Compound & Symmetry & Case & Method & Remark & Result \\
\hline
cleavage of RhCl(CO)* into RhCl* and CO* on MnP-type RhSi(011) terminated by Si (axis convention b < a < c) & - & - & r2SCAN+rVV10//rev-vdW-DF2 & this method puts whole depositions too far uphill & reaction energy relative to isolated adsorbed species, without coadsorbate interactions 0.70 eV \\
amorphous In-Ga-Zn-O (In:Ga:Zn = 3:1:2) & - & O atom (bonded to 1 In, 1 Ga and 2 Zn; 3.60 Å from the defect) at an O vacancy (charge 0; the missing O was bonded to 1 In, 2 Ga and 1 Zn; nearest metals In at 1.7 Å, Ga at 2.0 Å, Zn at 2.1 Å, Ga at 2.2 Å and In at 3.7 Å) & DFT-r2SCAN & such values missed their lab check; a learned potential made the glass; it may ionize in a larger cell & C_Q (e²qQ/h) of ¹⁷O -2.27 MHz; quadrupole asymmetry parameter η 0.89 \\
Ti located at the Σ5 (001) twist grain boundary of fcc Rh & - & 1 solute atom per 0.72 nm² & DFT-r2SCAN & this method missed its lab check & E_seg,min (from a bulk Rh substitutional site, negative if bound) -0.16 eV \\
Si & Fd-3m & ordered alloy with Ge on 1 of 2 Si sites, neutral SiGe cell of symmetry F-43m, in tension along [111], other stresses relaxed & RPBE & - & true stress in tension at 1% strain 1.48 GPa; true stress in tension at 2.5% strain 3.61 GPa; true stress in tension at 5% strain 6.82 GPa; true stress in tension at 7.5% strain 9.56 GPa; true stress in tension at 10% strain 11.7 GPa; true stress in tension at 12.5% strain 13.2 GPa \\
pristine W(110) & - & reaction AlMe2(OiPr) → AlMe(OiPr)* + Me* (AlMe2(OiPr) = isopropoxodimethylaluminium) at a full inhibitor layer of acetic acid (bound by AcOH → C2H3O2* + ½ H2; 7.4 per nm²), in-plane cell area 1.48 nm², pressure of the gas 10 Pa & transition-state theory on optB88-vdW//r2SCAN+rVV10 & not checked against measurements; from a constrained structure, not a true saddle; the inhibitors move aside, over an unknown barrier; with estimated vibrations & log10 of the surface reaction rate constant relative to the adsorbed state, k in s⁻¹, T = 250 °C -56.5 \\
amorphous InGaZnO4 & - & O atom (bonded to 1 In and 2 Ga; 2.82 Å from the defect) at an O vacancy holding one H (charge -1; as H on metal; the missing O was bonded to 3 In and 1 Zn; nearest metals In at 2.1 Å, Zn at 2.3 Å, In at 2.5 Å, In at 2.8 Å and Ga at 3.0 Å) & LAK on r2SCAN geometries & such values missed their lab check; a learned potential made the glass; it may ionize in a larger cell; metals trap two of the electrons, and in HSE06 such forms are almost never as stable as charge +1; includes a lasting rearrangement of the glass & C_Q (e²qQ/h) of ¹⁷O 4.28 MHz \\
reaction dmap* + NH3* → Hdmap* + NH2* on Ni(111) & - & Hdmap: 1-dimethylamino-2-propanol, dmap: 1-dimethylamino-2-propoxide & r2SCAN+rVV10//rev-vdW-DF2 & the same calculation in rev-vdW-DF2 missed its lab check & activation energy relative to the separately adsorbed reactants 1.34 eV \\
single Li atom on freestanding pristine monolayer 1H-WSe2 & - & - & HSE06+rVV10 on r2SCAN+rVV10 geometries & not checked against measurements & trans-sheet penetration energy barrier measured from the as-landed position 2.79 eV \\
surface reaction CH3CH_ads → CH3_ads + CH_ads on tetragonal WSi2(112), Si termination & - & - & r2SCAN+rVV10//rev-vdW-DF2 & the same calculation in rev-vdW-DF2 missed its lab check; the surface itself rearranges & Ea from the adsorbed reactant 1.94 eV \\
monoclinic HfO2 & - & F_O-V_O, lowest-energy configuration for each charge state & DFT-r2SCAN & the supercell may bias an open shell's anisotropy; not checked against measurements & strain derivative of the formation energy in charge state 0 under tensile biaxial strain in the (001) plane -17 meV/%; ∂E_form/∂ε for [100] uniaxial loading with free lateral relaxation, tensile strain positive, charge 0 -4 meV/% \\
methylated amorphous SiO2 (a model of SiOCH), with 2.8 Si-CH3 and 1.4 OH per nm² & - & inhibitor layer of benzotriazole (bound by benzotriazole + OH* → C6H4N3* + H2O), 1.45 nm² cell & r2SCAN+rVV10 & this method missed its lab check on layers' densities and losses; another form might fill its gaps; one patch of a glass that a learned potential made; the full layer is unfavourable at 200 °C and 100 Pa; the slab may have a lower form; this layer may not form & reaction energy per newly adsorbed molecule as the surface density rises from 0 to 0.7 molecules/nm² 0.33 eV; reaction energy per newly adsorbed molecule as the surface density rises from 0.7 to 1.4 molecules/nm² 1.65 eV \\
amorphous Si3N4 with 4.3 NH2 and 4.3 NH per nm² & - & reaction N-H* + RuCp2 → N-Ru(C5H5)* + CpH (RuCp2 = bis(cyclopentadienyl)ruthenium), 1.16 nm² cell & r2SCAN+rVV10 & this method missed its lab check on barriers; its edge-sharing tetrahedra may be unusually reactive; one patch of a glass that a learned potential made; the slab has a lower form & reaction barrier from the adsorbed state 2.57 eV; energy of the transition state with respect to the separated reactants 1.76 eV \\
rock-salt TiC & - & substitutional vanadium on the titanium site & DFT-r2SCAN & not checked against measurements & triply degenerate eigenvalue of the elastic dipole tensor (> 0 for dilatation of the crystal) -4.7 eV \\
interstitial H in amorphous In-Ga-Zn-O with an In:Ga:Zn atomic ratio of 1:4:1 & - & - & HSE06 (relaxed in HSE06) & a learned potential made the glass; not checked against measurements; in r2SCAN it would probably ionise first at some sites & SD over sites of the lowest one-hop barrier, H moving among the metal atoms, q = -1 0.39 eV \\
single V adatom on a defect-free, free-standing h-BN monolayer & - & - & r2SCAN+rVV10 & this method missed its lab check & Eb at the lowest-energy site, relative to the free atom (positive = bound) 0.67 eV; energy at the top of the pass-through barrier, relative to the atom far from the sheet 4.37 eV; most favorable site energy measured from bulk vanadium 4.25 eV; transition-state energy for passing through the sheet, relative to bulk V 9.28 eV \\
[PbF2(H2O)] = [PbF2(OH)]⁻ + H⁺ in aqueous solution & - & - & r2SCAN-D4/SMD//B3LYP-D4 with no outer waters and a literature proton hydration energy & the same calculation in ωB97M-V/SMD missed its lab check; the method's mean absolute error on like measurements is 4.0 log units & pKa (25 °C) 10.9 \\
the gas-phase reaction HfCl3(O2CH) → HfHCl3 + CO2 & - & - & transition-state theory on ωB97M(2)//PBE0-D3(BJ) & not checked against measurements; the saddle lies below the separated products & decadic logarithm of k∞ in s⁻¹ at a temperature of 200 °C -6.6; decadic logarithm of k∞ in s⁻¹ at a temperature of 300 °C -3.2; decadic logarithm of k∞ in s⁻¹ at a temperature of 400 °C -0.7 \\
amorphous hydrogenated silicon carbonitride (a-SiCN:H) containing 39 at.% hydrogen (Si36N22C28H54 model) & - & reaction Si-CH3 + HBr → Si-Br + CH4 of one molecule with one Si-CH3 bond, at one representative 1.87 Å Si–C bond, attacked Si coordinated by 1 H and 3 C, leaving C by 3 H and 1 Si at 105°, 113° and 114° to that bond & PBE0-D3(BJ) on r2SCAN+rVV10 geometries & the same calculation in r2SCAN+rVV10 missed its lab check on reaction energies; the glass is a bond-switching model & reaction energy E_rxn (w.r.t. the isolated molecule and bare glass, by-product outgassed, negative if downhill) -1.21 eV \\
amorphous In-Ga-Zn oxide (In:Ga:Zn = 2:3:1) & - & In atom (neighbours O at 2.08, 2.11, 2.12, 2.13 and 2.20 Å; nearest metal Zn at 3.06 Å; 3.22 Å from the defect) at an O vacancy (charge +1; the missing O was bonded to 1 In and 2 Ga; nearest metals Ga at 1.9 Å, In at 2.6 Å, Ga at 2.8 Å, In at 3.2 Å and Ga at 3.5 Å) & HSE06 on r2SCAN geometries & a learned potential made the glass; it may ionize in a larger cell; this form is never the stable one in HSE06 & Ns↑ − Ns↓ in the atom's PAW sphere 0.005 electrons; p spin population ρp inside the atom's PAW sphere 0.000 electrons; on-site d spin population (PAW sphere) 0.000 electrons \\
gas-phase reaction Al(CH3)ClI → AlCl + CH3I & - & - & CCSD(T)//PBE0-D3(BJ) & the same calculation in ωB97M-V missed its lab check on main-group barriers & activation enthalpy at 298 K (one step) 392.4 kJ/mol \\
amorphous In-Ga-Zn oxide (In:Ga:Zn = 3:1:1) & - & In atom (bonded to 6 O; 3.46 Å from the defect) at an O vacancy holding one H (charge -1; as H on metal; the missing O was bonded to 3 In and 1 Ga; nearest metals Ga at 1.7 Å, In at 2.4 Å, In at 2.6 Å, In at 2.9 Å and In at 3.4 Å) & DFT-r2SCAN & such values missed their lab check, which had only other elements; a learned potential made the glass; it may ionize in a larger cell; metals trap two of the electrons, and in HSE06 such forms are almost never as stable as charge +1; includes a lasting rearrangement of the glass & ¹¹⁵In quadrupolar coupling constant C_Q 189 MHz; quadrupole asymmetry parameter η 0.79 \\
Σ41 (910)[001] symmetric tilt grain boundary in bcc Ta & - & - & DFT-r2SCAN & this method missed its lab check; a lower structure may exist & γGB 1.036 J m-2; V_exc per unit area 0.14 Å \\
Al2O3(0001) (α phase, clean surface) & - & reacted HF (split into F (on Al) and H (on O)), coverage = 0.73/nm2 & r2SCAN on r2SCAN+rVV10 geometries & other products may be lower & E_vac(with adsorbate) − E_vac(without adsorbate) 0.63 eV \\
one tungsten atom on an unsupported 1H-WS2 monolayer with two neighbouring columns of sulfur removed & - & landing site, 77 atoms in the sheet supercell & HSE06+rVV10 on r2SCAN+rVV10 geometries & - & highest occupied eigenvalue aligned to the electrostatic vacuum potential on the atom's side -5.49 eV; energy of the lowest unoccupied state referenced to the atom-side vacuum level -4.33 eV \\
amorphous Ga2O3 (a-Ga2O3) & - & O atom (bonded to 3 Ga at 1.86 to 1.95 Å) (the highest in coupling of 3 such), defect-free quenched configuration #1 & LAK on r2SCAN geometries & such values missed their lab check; a learned potential made the glass & C_Q (e²qQ/h) of ¹⁷O 5.91 MHz \\
polar Pca2₁ phase of ZrO2 with 6.25 cat.% Cr and compensating vacancies on 1.56% of O sites & - & mechanically free, single Zr30Cr2O63 SQS, monodomain, long axis as 1, polarization as 3, sign of P taken from the fluorite reference & DFT-r2SCAN & not checked against measurements & stiffness tensor element c44 81 GPa; stiffness tensor element c55 68 GPa; stiffness tensor element c66 112 GPa \\
gas-phase reaction Hf(CH3)2Cp2 + cyclo[OSiH2OSiH2OSiH2OSiH2] → Hf(OSiH2OSiH2OSiH2OSiH2CH3)(CH3)Cp2 & - & second reactant: a molecular model of a siloxane ring of four Si; surface modeled: silica & transition-state theory with Eckart tunneling on PW6B95-D3(BJ)//ωB97X-D3(BJ) & not checked against measurements & log10 k_HPL at 100 °C (k in cm³/molecule/s) -25.9; log10 k_HPL at 200 °C (k in cm³/molecule/s) -24.3; log10 k_HPL at 300 °C (k in cm³/molecule/s) -23.2; log10 k_HPL at 400 °C (k in cm³/molecule/s) -22.4 \\
gaseous AlF3(PMe3) & - & name: trifluoro(trimethylphosphine)aluminium & ωB97M-V without VV10//ωB97X-D3(BJ) & - & magnitude of the dipole moment 7.54 D \\
zinc-blende AlAs & - & Fe_i & r2SCAN with HSE06 band edges & a lower state may be missing & most positive stable charge 2 e; lower limit of the stable charge states 0.00 e \\
H2O2-mediated cleavage of the Ge–N bond in aqueous solution (O–O bond preserved, oxidised germanium nitride surface modelled as a Ge(OH)3-NHGe(OH)3 cluster) & - & 3 extra explicit H2O, [etchant] = 1 M, associative pathway & r2SCAN-D4/SMD//B3LYP-D4 & this method missed its lab check & free energy of the pre-reaction complex with respect to the isolated reactants at 25 °C 1.9 kJ/mol; relative free energy ΔG of the adduct IM1 at 25 °C (separated reactants taken as zero) 33.3 kJ/mol; Gibbs energy ΔG of transition state 2 (transfer of hydrogen) relative to the infinitely separated reactants at 25 °C 31.6 kJ/mol; ΔG of the second intermediate vs. separated reactants (adduct, 25 °C) -8.3 kJ/mol; free energy at 25 °C of the third activated complex (cleavage of the Ge-N bond) with the separated reactants taken as zero 17.5 kJ/mol; ΔG(separated reactants → product complex) at 25 °C -8.6 kJ/mol \\
pristine Cu(111) & - & reaction HfI4 → HfI3* + I* at a full inhibitor layer of butanethiol (bound by BuSH → C4H9S* + ½ H2; 6.1 per nm²), in-plane cell area 1.48 nm², pressure of the gas 10 Pa & transition-state theory on optB88-vdW//r2SCAN+rVV10 & not checked against measurements; a higher saddle may lie on the way; an inhibitor lifts off the surface, over an unknown barrier; an unconfirmed saddle; includes a rearrangement of the surface; the inhibitors move aside, over an unknown barrier; with estimated vibrations & Arrhenius activation energy at 250 °C, relative to the adsorbed state 1.96 eV; log10 of the surface reaction rate constant relative to the adsorbed state, k in s⁻¹, T = 250 °C -6.1; base-10 logarithm of the reactive sticking coefficient, 250 °C -19.5 \\
bare TiN(100) vs. amorphous SiO2 (4.1 OH nm⁻²) & - & initial uptake of bis(cyclopentadienyl)ruthenium after the inhibitor (dimethylamino)trimethylsilane (100 Pa; a full layer wherever it stays), precursor gas at 10 Pa & transition-state theory on optB88-vdW//r2SCAN+rVV10 (no better than guessing on published processes) & r2SCAN+rVV10 missed its lab check on sticking probabilities; first steps on ideal surfaces, not a film's selectivity; one patch of a glass that a learned potential made; the limits are for a further step that takes 1 s or no time; the slab has a lower form; this approach missed its lab check on selectivity; uptake on SiO2 may be too high; uptake on TiN(100) may be too high & lower bound of log10 of the TiN(100)-to-SiO2 uptake-rate ratio at 150 °C 31.0; lower bound of log10 of the TiN(100)-to-SiO2 uptake-rate ratio at 250 °C 25.3; upper end of the estimated range of log10 of the TiN(100)-to-SiO2 uptake rate ratio at 150 °C 35.4; upper end of the estimated range of log10 of the TiN(100)-to-SiO2 uptake rate ratio at 250 °C 28.9 \\